Computed values

With SevenNet-l3i5 (machine-learned potential), we obtain for InAlPBi in P3m1 an incompressibility of 44 GPa.
Calculations on Ti₅Co₆Mo in Cmmm, no. 65 with PET-OMat-S (machine-learned potential) yield an incompressibility of 162 GPa.
Calculations on Ir₄MnCe₂As₃ in P4̄m2, no. 115 with MACE-MPA-0 (machine-learned potential) (remark: not the ground state) yield an incompressibility of 164 GPa.
With r2SCAN meta-GGA, we obtain for Tl₃KI₄ in Cmmm, no. 65 an incompressibility of 15 GPa.
Calculations on NbNi2Rh3Al2 in P3m1 with PET-OMat-S (machine-learned potential) yield an incompressibility of 182 GPa.
Calculations on NiFe₅Cr₂ in I4/mmm, no. 139 with MEAM (force field) yield an incompressibility of 182 GPa.
With rVV10, we obtain for C₁₀H₁₂N₄O₅Te in P1, no. 1 an incompressibility of 24 GPa.
Calculations on FeMoTi₆ in I4/mmm, no. 139 with PET-OMat-S (machine-learned potential) yield an incompressibility of 123 GPa.
With DFT (PBEsol), we obtain for TaNb₂SiGe₅ in C2, no. 5 an incompressibility of 166 GPa.
Calculations on IrFeO₄ in I4₁md, no. 109 with MACE-MPA-0 (machine-learned potential) yield an incompressibility of 197 GPa.
With rVV10, we obtain for C₂₀H₈Cl₂Mn₂O₈S₂ in P1̄, no. 2 an incompressibility of 13 GPa.
With SevenNet-0 (machine-learned potential), we obtain for ordered KLiSe₀.₅Te₀.₅ in P4mm, no. 99 an incompressibility of 19 GPa.